{"compound": "Ta2AlC MAX phase", "space_group": "P63/mmc", "system": "(10-11) top surface, current in that plane and perpendicular to [-12-10], single crystal with fully diffuse surfaces", "method": "r2SCAN + a Boltzmann size-effect model", "remark": "not checked against measurements; its bulk resistivity comes from a calculation that missed its lab check", "resistivity of a 5 nm wide square wire at 295 K [μΩ cm]": 152, "resistivity of a 10 nm wide square wire at 295 K [μΩ cm]": 102, "resistivity of a 20 nm wide square wire at 295 K [μΩ cm]": 75.4}